methylated amorphous SiO2 (a model of SiOCH), with 2.8 Si-CH3 and 1.4 OH per nm², reaction [C4H10O3Si]H* + Ru(EtCp)2 → [C4H10O3Si]Ru(EtCp)* + EtCpH (Ru(EtCp)2 = bis(ethylcyclopentadienyl)ruthenium) at a full inhibitor layer of butyltrihydroxysilane (bound by Si(nBu)(OH)3 → SiC4H11O3* + H*; 2.8 per nm²), 1.45 nm² cell | rev-vdW-DF2//r2SCAN+rVV10 (remark: not checked against measurements; one patch of a glass that a learned potential made; the slab may have a lower form) | transition-state energy (relative to the separated reactants): 1.67 eV | activation barrier (from the adsorbed state): 2.43 eV | reaction energy (from the separated reactants to the adsorbed products): 0.66 eV | reaction energy (from the separated reactants to the separated products): 2.19 eV
amorphous Si3N4 with 4.3 NH2 and 4.3 NH per nm², reaction [C2H2N3]* + Mo(CO)6 → [C2H2N3]Mo(CO)5* + CO at a full inhibitor layer of 1,2,4-triazole (bound by triazole + NH2* → C2H2N3* + NH3; 3.4 per nm²), 1.16 nm² cell | optB88-vdW//r2SCAN+rVV10 (remark: not checked against measurements; its edge-sharing tetrahedra may be unusually reactive; one patch of a glass that a learned potential made; the slab has a lower form) | transition-state energy (relative to the separated reactants): 0.47 eV | activation barrier (from the adsorbed state): 1.27 eV | reaction energy (from the separated reactants to the adsorbed products): -0.23 eV | reaction energy (from the separated reactants to the separated products): 0.00 eV
bare Ru(0001), reaction [C8H10N]* + Hf(NMe2)4 → NMe2* + [C8H10N]Hf(NMe2)3* (Hf(NMe2)4 = tetrakis(dimethylamido)hafnium) at a full inhibitor layer of N,N-dimethylaniline (bound by PhNMe2 → C8H10N* + ½ H2; 1.9 per nm²), 1.57 nm² cell | optB88-vdW//r2SCAN+rVV10 (remark: not checked against measurements; a structure isn't fully relaxed; from a constrained structure, not a true saddle) | transition-state energy (relative to the separated reactants): 3.44 eV | activation barrier (from the adsorbed state): 4.50 eV